First-principles data

Task: estimate the MACE-MPA-0 (machine-learned potential) result for palladium gold indium antimonide (Pd3Au3InSb) (Pm).
Answer: volume 18 Å³/atom